We ran CHGNet 0.3.0 (machine-learned potential) on 4H-elemental silicon [P6₃/mmc] (+1% biaxial strain in the (11-20) plane) and found that its energy relative to the unstrained cell is 1.387 meV/atom and its mean in-plane stress, positive in tension is 1.051 GPa.
When a sheet of W₃S₄Se₂ (+3% uniaxial strain along a shortest lattice vector, other dimensions held) is calculated with DFT-PBEsol, the energy relative to the unstrained cell is 10.84 meV/atom and the uniaxial stress, positive in tension is 3.884 N/m.
When indium gallium nitride (InGaN₂) [P3m1] (-1% uniaxial strain along [0001]) is calculated with GFN1-xTB (tight binding), the energy relative to the unstrained cell is 0.685 meV/atom and the uniaxial stress, positive in tension is -1.442 GPa.
When LaBi₂O₄Cl [P4/mmm] (+0.75% shear strain between [110] and [001]) is calculated with PET-OMat-S (machine-learned potential), the energy relative to the unstrained cell is 0.018 meV/atom and the shear stress is 0.032 GPa.